Calculated properties

We ran r²SCAN+rVV10 on a surface Hf atom (bonded to 3 O and 5 F, and to N of the adsorbate; 1.6 Å below the adsorbate-free surface's top heavy atom) beside intact adsorbed Zr(NMe2)4 on monoclinic HfO2(-111) fluorinated to 18.3 F atoms/nm² (coverage 0.76 × 10¹⁴ cm⁻²) (remark: the surface is metastable, as it has a lower form; a bond of the surface opens) and found that its shortest bond length Hf-O is 1.98 Å, its longest bond length Hf-O is 2.26 Å, its shortest bond length Hf-F is 2.18 Å, its longest bond length Hf-F is 2.71 Å and its bond length Hf-N (to the adsorbate) is 2.37 Å.